Computed values

compound & symmetry & system & method & remark & result \\
\hline
PbSnGe2 & P-4m2 & phosphorus-on-germanium substitution, dopant: P, 12.5% & AM05 & - & average DOS within approximately ±0.4 eV of the Fermi level 0.187 states/eV per atom \\
Si4GeC3 & P-43m & - & revPBE & doubtful & average DOS within approximately ±0.4 eV of the Fermi level 0.093 states/eV per atom \\
AgAl & P-6m2 & Si substituting for Al, under -0.8% of biaxial strain in the (0001) plane, 12.5% Si & PBE+D4 & - & average DOS within approximately ±0.4 eV of the Fermi level 0.284 states/eV per atom \\
BiIn2Ni6Sb & Pmm2 & - & LDA & - & average DOS within approximately ±0.4 eV of the Fermi level 0.604 states/eV per atom \\
L12-ordered Au3Ag & - & - & GGA-PBEsol & - & average DOS within approximately ±0.4 eV of the Fermi level 0.271 states/eV per atom; G_VRH 30.33 GPa; VRH-averaged elastic modulus E 85.61 GPa; ΔE_mix vs. Fm-3m Au and Fm-3m Ag -47.45 meV/atom \\
AuAg & P4/mmm & - & GGA-PBEsol & - & average DOS within approximately ±0.4 eV of the Fermi level 0.262 states/eV per atom; G_VRH 35.02 GPa; VRH-averaged elastic modulus E 97.35 GPa; ΔE_mix vs. Fm-3m Au and Fm-3m Ag -62.97 meV/atom \\
WC-type TaN & - & neutral interstitial hydrogen, 36-atom supercell & GGA-PBEsol & - & average DOS within approximately ±0.4 eV of the Fermi level 0.068 states/eV per atom \\
MoWB & P3m1 & - & GGA-PBEsol & - & average DOS within approximately ±0.4 eV of the Fermi level 0.400 states/eV per atom \\
TaNbCN & P63mc & neutral Nb vacancy, under -0.8% of biaxial strain in the (0001) plane, 32-atom cell & SCAN & doubtful: the average over energy may be far from the value at the Fermi level itself, and can even change the other way & average DOS within approximately ±0.4 eV of the Fermi level 0.258 states/eV per atom \\
Ag2Na & P6/mmm & - & GGA-PBE & - & average DOS within approximately ±0.4 eV of the Fermi level 0.263 states/eV per atom \\
rock-salt CdO & - & mercury-on-cadmium substitution, 1-in-16 replacement & SCAN & - & average DOS within approximately ±0.4 eV of the Fermi level 0.164 states/eV per atom \\
V2CN & P4/mmm & boron-on-carbon substitution, dopant: B, 25% & GGA-PBEsol & - & average DOS within approximately ±0.4 eV of the Fermi level 0.607 states/eV per atom \\
NbVN2 & P-6 & - & r2SCAN+D3(BJ)-ATM & - & average DOS within approximately ±0.4 eV of the Fermi level 0.139 states/eV per atom \\
InFe3C & Pm-3m & aluminum-on-indium substitution, dopant: Al, 25% & GGA-PBE & - & average DOS within approximately ±0.4 eV of the Fermi level 0.938 states/eV per atom; spin polarization around the Fermi energy -32.51 %; M_tot per cell 14.27 μB; largest on-site spin moment 1.194 μB \\
CrCuSe2 & R3m & neutral selenium vacancy (6-fold site), 28-atom supercell & GGA-PBE & - & average DOS within approximately ±0.4 eV of the Fermi level 0.165 states/eV per atom; spin polarization around the Fermi energy 88.75 %; M_tot per cell 21 μB; largest on-site spin moment 3.182 μB \\
V2Ta Laves phase & Fd-3m & - & GGA-PBEsol & doubtful & average DOS within approximately ±0.4 eV of the Fermi level 1.004 states/eV per atom \\
cubic Laves phase Fe2Hf & - & platinum-on-iron substitution, 1-in-16 replacement & GGA-PBE & - & average DOS within approximately ±0.4 eV of the Fermi level 0.842 states/eV per atom; spin polarization around the Fermi energy -18.50 %; M_tot per cell 25.07 μB; largest on-site spin moment 1.956 μB \\
PbFe2BaO6 & P4/mmm & - & PBE+U & - & average DOS within approximately ±0.4 eV of the Fermi level 0.289 states/eV per atom; spin polarization around the Fermi energy 49.09 %; largest on-site spin moment 3.753 μB \\
GaLa6As & P4/mmm & - & RPBE+D3 & - & average DOS within approximately ±0.4 eV of the Fermi level 1.193 states/eV per atom \\
HfZr2N3 & P-3m1 & - & GGA-PBEsol & - & average DOS within approximately ±0.4 eV of the Fermi level 0.302 states/eV per atom \\
MnCaSi & P4/nmm & germanium-on-silicon substitution, 1-in-8 replacement & GGA-PBE & - & average DOS within approximately ±0.4 eV of the Fermi level 0.719 states/eV per atom; spin polarization around the Fermi energy -19.16 %; M_tot per cell 15.53 μB; largest on-site spin moment 2.161 μB \\
Nb3TaAsP3 & Pmm2 & - & GGA-PBE & doubtful: the average over energy may be far from the value at the Fermi level itself, and can even change the other way & average DOS within approximately ±0.4 eV of the Fermi level 0.262 states/eV per atom \\
MoWSi4 & Cmme & germanium-on-silicon substitution (next to 1 Mo, 5 Si and 4 W), dopant: Ge, 12.5% & WC & - & average DOS within approximately ±0.4 eV of the Fermi level 0.138 states/eV per atom \\
Ge5C7 & Cm & - & GGA-PBEsol & - & average DOS within approximately ±0.4 eV of the Fermi level 0.191 states/eV per atom \\
AlB2-type YB2 & - & sulfur-on-boron substitution, 1-in-16 replacement & GGA-PBEsol & - & average DOS within approximately ±0.4 eV of the Fermi level 0.285 states/eV per atom \\
NiCo8Nb2Ta & Pmm2 & manganese-on-cobalt substitution (site 4 of 8), dopant: Mn, 6.25% & LDA & - & average DOS within approximately ±0.4 eV of the Fermi level 1.073 states/eV per atom; spin polarization around the Fermi energy -6.03 %; largest on-site spin moment 1.474 μB \\
TaHfS3Se & P3m1 & niobium-on-hafnium substitution, 1-in-4 replacement & LDA & - & average DOS within approximately ±0.4 eV of the Fermi level 0.397 states/eV per atom \\
orthorhombic PtSi & Pnma & - & r²SCAN & - & average DOS within approximately ±0.4 eV of the Fermi level 0.219 states/eV per atom \\
AgCuAs2S2 & Pmn21 & neutral Cu-on-Ag antisite, 24-atom cell & PBE+D3 & - & average DOS within approximately ±0.4 eV of the Fermi level 0.099 states/eV per atom \\
TaHfCN & R3m & neutral tantalum vacancy, 28-atom supercell & LDA & - & average DOS within approximately ±0.4 eV of the Fermi level 0.222 states/eV per atom \\
WTa2C3 & P21/m & neutral antisite tungsten on the tantalum sublattice (site 2 of 2), 24-atom supercell & r2SCAN+SOC & - & average DOS within approximately ±0.4 eV of the Fermi level 0.385 states/eV per atom \\
V2TiH4 & I41/a & - & LDA & - & average DOS within approximately ±0.4 eV of the Fermi level 0.549 states/eV per atom \\